First-principles data

| crystal | method | remark | formation energy [eV/atom] |
|---|---|---|---|
| non-crystalline Se-Sb (23 at.% Sb, balance Se) | r²SCAN+D3 | a learned potential made the glass; the network and its density may be an artifact of the potential | -0.059 |
| non-crystalline Se-Sb-Si (21 at.% Sb and 5 at.% Si, balance Se) | r²SCAN+D3 | a learned potential made the glass; the network and its density may be an artifact of the potential | -0.134 |
| non-crystalline Te-In (11 at.% In, balance Te) | r²SCAN+rVV10 | - | -0.005 |
| non-crystalline Se-Te-Ge (27 at.% Te and 8 at.% Ge, balance Se) | r²SCAN+rVV10 | - | 0.021 |
| amorphous Sb17Se83 | r²SCAN+D3 | a learned potential made the glass; the network and its density may be an artifact of the potential | -0.018 |